1. Cu2GaAl2 [P3m1], at 8 GPa: GGA-PBEsol lattice parameter a 4.012 Å, lattice parameter c 4.866 Å, crystal density 6.138 g/cm3, average nearest-neighbor distance 2.397 Å, shortest Al–neighbor distance in the first coordination shell 2.392 Å, longest Al bond length in the first coordination shell 2.890 Å
2. orthorhombic SrGa2In2 intermetallic [Imm2], under biaxial strain of -0.8% in the (010) plane: GGA-PBE lattice parameter a 4.557 Å, lattice parameter b 4.931 Å, lattice parameter c 11.54 Å, crystal density 5.851 g/cm3, average nearest-neighbor distance 2.874 Å, shortest In–neighbor distance in the first coordination shell 2.676 Å
3. hexagonal TaNbCo4 intermetallic [P-6m2], under biaxial strain of -0.8% in the (0001) plane: GGA-PBE lattice parameter a 4.728 Å, lattice parameter c 7.777 Å, crystal density 11.24 g/cm3, average nearest-neighbor distance 2.491 Å, shortest Ta–neighbor distance in the first coordination shell 2.768 Å, longest Ta bond length in the first coordination shell 2.914 Å
4. PbCdTe2 [R-3m]: GGA-PBEsol lattice parameter a 4.406 Å, lattice parameter c 21.48 Å, crystal density 7.930 g/cm3, average nearest-neighbor distance 3.067 Å
5. Sc2InAl3N6 [Cm], -4.5% biaxial strain in the (001) plane: r²SCAN lattice parameter a 9.655 Å, lattice parameter b 2.910 Å, lattice parameter c 9.501 Å, crystal density 5.114 g/cm3, average nearest-neighbor distance 2.012 Å, shortest N–neighbor distance in the first coordination shell 1.950 Å
6. monoclinic Li4Cd2SiGeO8 [Pm]: GGA-PBEsol lattice parameter a 5.102 Å, lattice parameter b 6.534 Å, lattice parameter c 5.420 Å, crystal density 4.423 g/cm3, average nearest-neighbor distance 1.824 Å, lattice angle β of the conventional cell 90.18 degrees
7. monoclinic YInN2 (yttrium indium nitride) [Cm], under biaxial strain of +3.6% in the (010) plane: GGA-PBEsol lattice parameter a 17.85 Å, lattice parameter b 3.331 Å, lattice parameter c 6.057 Å, crystal density 6.805 g/cm3, average nearest-neighbor distance 2.371 Å, shortest Y–neighbor distance in the first coordination shell 2.380 Å
8. orthorhombic barium titanium oxide [C222_1], under biaxial strain of +1.6% in the (001) plane: GGA-PBEsol lattice parameter a 5.801 Å, lattice parameter b 10.01 Å, lattice parameter c 13.80 Å, crystal density 5.798 g/cm3, average nearest-neighbor distance 2.077 Å, shortest Ba–neighbor distance in the first coordination shell 2.764 Å [experiment: unstrained BaTiO3 (P4mm): density = 6.017 g/cm³ (theoretical (fully dense) density)]